DFT results

When Zr Σ7(21-30) with two Ni is calculated with VASP (PBEsol), the grain boundary energy per unit area is -0.743 J/m², the solute segregation energy ΔE_seg is -1.71 eV per solute and the GB expansion is 0.418 Å. We ran r²SCAN on Pt3P2 (space group Ibam) and found that its magnetic moment is 0.00 μB per atom. When sodalite-type Ca4Al6O12Te is calculated with r²SCAN, the formation energy per atom is -3.21 eV per atom. When PbCdCl6 (space group P312) is calculated with r2SCAN+rVV10, the magnetic moment is 0.00 μB per atom.